Hartree-Fock gives Br substituting for S (site 4 of 4) in ZrSn3S8 (P-3m1) (1 in 24) (remark: doubtful) a M<sub>tot</sub> per cell of 0.500 Bohr magnetons and a highest spin moment of any atom of 0.076 Bohr magnetons. HSE06 gives Sb<sub>S</sub> in tetragonal cesium bisulfide (I4/m) (1 out of 8) a M<sub>tot</sub> per cell of 1 Bohr magnetons and a highest spin moment of any atom of 0.552 Bohr magnetons. mBEEF gives neutral Va<sub>La</sub> in tetragonal LaMn<sub>2</sub>Al<sub>2</sub>C (P4/mmm) (periodic cell with 24 atoms) (remark: doubtful) a M<sub>tot</sub> per cell of 17.84 Bohr magnetons. HLE16 predicts that Cl<sub>Po</sub> in tetragonal Fr<sub>5</sub>CuO<sub>2</sub>Po (P4/mmm) (1 out of 4) has a M<sub>tot</sub> per cell of 1.028 Bohr magnetons and a highest spin moment of any atom of 0.015 Bohr magnetons. PBEsol predicts that Cd<sub>Pd</sub> in cubic PdNi<sub>7</sub> (Fm-3m) (1 out of 4) (remark: doubtful) has a M<sub>tot</sub> per cell of 17.12 Bohr magnetons. PBEsol gives Pb<sub>Bi</sub> (6-fold site) in triclinic MnBi<sub>2</sub>Te<sub>4</sub> (P-1) (1 out of 8) (remark: not the ground state) a M<sub>tot</sub> per cell of 19 Bohr magnetons and a highest spin moment of any atom of 4.151 Bohr magnetons. PBEsol gives O<sub>F</sub> in rhombohedral CsReF<sub>6</sub> (R-3) (1 out of 18) a M<sub>tot</sub> per cell of 5 Bohr magnetons and a highest spin moment of any atom of 1.073 Bohr magnetons. PBEsol gives neutral Va<sub>Cs</sub> (next to 2 Br, 3 Cl and 1 H) in monoclinic Cs<sub>4</sub>HCl<sub>2</sub>Br (P2/m) (periodic cell with 32 atoms) a M<sub>tot</sub> per cell of 1 Bohr magnetons and a highest spin moment of any atom of 0.309 Bohr magnetons. r2SCAN predicts that neutral Va<sub>Br</sub> in triclinic CuFeCl<sub>3</sub>Br (P1) (periodic cell with 24 atoms) (remark: doubtful) has a M<sub>tot</sub> per cell of 0.150 Bohr magnetons and a highest spin moment of any atom of 3.762 Bohr magnetons. PBEsol predicts that neutral Va<sub>P</sub> (site 5 of 7) in monoclinic Ga<sub>6</sub>Al<sub>2</sub>NP<sub>7</sub> (Pm) (periodic cell with 32 atoms) (remark: doubtful) has a M<sub>tot</sub> per cell of 0.333 Bohr magnetons and a highest spin moment of any atom of 0.047 Bohr magnetons. AM05 predicts that neutral Va<sub>Pt</sub> (site 3 of 4) in tetragonal V<sub>2</sub>Pt<sub>9</sub>Au (P4/mmm) (periodic cell with 24 atoms) (remark: doubtful) has a M<sub>tot</sub> per cell of 0.697 Bohr magnetons. rVV10 gives P<sub>S</sub> in orthorhombic GaSF (Pnnm) (1 out of 8) a M<sub>tot</sub> per cell of 1 Bohr magnetons and a highest spin moment of any atom of 0.469 Bohr magnetons.